formula & case & theory & remark & result \\
\hline
aluminum (100) surface, bare before adsorption, with 18.9 × 10¹⁴ Cl atoms/cm² adsorbed & reaction HCl(g) → Cl(surface) + 1/2 H2(g), 1.27 nm² slab cell & RPBE//r²SCAN+rVV10 & r2SCAN+rVV10 missed its lab check; a rebuilt layer, which a real surface needn't reach & mean energy of reaction for building up this coverage from zero -0.81 eV \\
copper (111) surface, bare before adsorption, with 4.6 × 10¹⁴ Br atoms/cm² adsorbed & reaction 1/2 Br2(g) → Br(surface), 0.66 nm² slab cell & rev-vdW-DF2//r²SCAN+rVV10 & r2SCAN+rVV10 missed its lab check & mean energy of reaction for building up this coverage from zero -1.84 eV; mean energy of reaction for raising the coverage from 1.5 per nm² to this value -1.87 eV \\
initially bare Si(100), with buckled dimers (p(2×2)), after adsorbing 0.8 HF per nm² & reaction HF(g) → HF(surface, split or whole), 1.18 nm² cell & rev-vdW-DF2//r²SCAN+rVV10 & r2SCAN+rVV10 missed its lab check on metals & mean energy of reaction for building up this coverage from zero -2.81 eV \\
fluorine-modified amorphous HfO2 (bare starting surface, 10.0 substitutions/nm², each replacing one O with 2 F) & reaction O(surface) + F2(g) → 2 F(surface) + 1/2 O2(g), 1.20 nm² slab cell & rev-vdW-DF2//r²SCAN+rVV10 & not checked against measurements; a rebuilt layer, which a real surface needn't reach; one patch of a glass that a learned potential made; the slab may be too thin & mean energy of reaction for building up this coverage from zero -4.55 eV \\
Si0.5Ge0.5(100)-(2×1), with one Cl on each dimer atom, after adsorbing 1.6 O per nm² & reaction O(g) → O(surface), 1.23 nm² cell & rev-vdW-DF2//r²SCAN+rVV10 & r2SCAN+rVV10 missed its lab check on metals; a rebuilt layer, which a real surface needn't reach; one random arrangement of the alloy & mean energy of reaction for building up this coverage from zero -6.59 eV \\